When VS (space group #63) is calculated with r2SCAN meta-GGA, the √⟨u²⟩ per Cartesian component for V at 298 K is 0.075 Å and the √⟨u²⟩ per Cartesian component for S at 298 K is 0.071 Å.

When CaPtO₃ (space group #63) is calculated with r2SCAN meta-GGA, the √⟨u²⟩ per Cartesian component for Ca at 298 K is 0.073 Å, the √⟨u²⟩ per Cartesian component for Pt at 298 K is 0.050 Å and the √⟨u²⟩ per Cartesian component for O at 298 K is 0.070 Å.